Simulation summary

DFT (r2SCAN) run on Ru5Si3 (Pbam), Bi substituting for Ru (next to 8 Ru and 6 Si), 1 in 20 finished: D(E) averaged from about 0.4 eV below to about 0.4 eV above EF = 0.556 states/eV per atom
r²SCAN+D4 run on NiAs-type aluminum phosphide (P63/mmc, #194), (11-20) slab, 5.4 Å thick film finished: D(E) averaged from about 0.4 eV below to about 0.4 eV above EF = 0.304 states/eV per atom
MN15-L run on Sc2Se (P-3m1), P substituting for Se, 1 in 9 finished: D(E) averaged from about 0.4 eV below to about 0.4 eV above EF = 1.024 states/eV per atom
DFT-LDA run on AuTi4SbN2 (P-6m2, #187) finished: D(E) averaged from about 0.4 eV below to about 0.4 eV above EF = 0.736 states/eV per atom
rMS-RPBEl run on C54-titanium disilicide finished: D(E) averaged from about 0.4 eV below to about 0.4 eV above EF = 0.356 states/eV per atom
HISS run on Hf3SrAs4 (P63/mmc, #194) finished: D(E) averaged from about 0.4 eV below to about 0.4 eV above EF = 0.272 states/eV per atom
DFT (PBEsol) run on Cu2Pd4AlMg9 (P1, #1), dopants far apart finished: D(E) averaged from about 0.4 eV below to about 0.4 eV above EF = 0.343 states/eV per atom
r²SCAN+SOC run on In6La5Sr (Immm, #71), neutral native In interstitial (In(i)), 24-site supercell finished: D(E) averaged from about 0.4 eV below to about 0.4 eV above EF = 0.664 states/eV per atom
r²SCAN+rVV10 run on Sc6Zn2CS (C2/m) finished: D(E) averaged from about 0.4 eV below to about 0.4 eV above EF = 0.790 states/eV per atom
DFT (PBEsol) run on ordered Hf0.5Zr0.25Ti0.25N (P4mm, #99) finished: D(E) averaged from about 0.4 eV below to about 0.4 eV above EF = 0.355 states/eV per atom
DFT (PBEsol) run on ordered LaZnAl0.25In0.75 (Pm, #6) finished: D(E) averaged from about 0.4 eV below to about 0.4 eV above EF = 0.648 states/eV per atom, shear modulus (VRH average) = 37.29 GPa, VRH Young's modulus = 92.28 GPa, highest Gamma-point phonon wavenumber of the calculated cell = 266.2 cm-1, ΔH_mix relative to LaZnAl (C2/m) and LaZnIn (C2/m) = 3.621 meV per atom, Poisson's ratio (Voigt–Reuss–Hill average) = 0.237
DFT (r2SCAN) run on SnMnSb2O8 (Cmmm, #65), neutral Sn on the Sb site (Sn(Sb)), 24-site supercell (remark: not the ground state) finished: D(E) averaged from about 0.4 eV below to about 0.4 eV above EF = 0.124 states/eV per atom, spin polarization ratio near the Fermi energy = 92.45 %, total magnetization of the cell = 8.982 μ_B, largest local magnetic moment (spin contribution) = 4.157 μ_B